Simulation summary

compound & symmetry & functional & remark & E_mix (ref. Ni2Al and Pt2Al, both Pnma) [meV atom⁻¹] \\
\hline
NiPtAl & Pnma & vdW-DF2 & doubtful: it includes the strain energy of another functional's geometry & -31.57 \\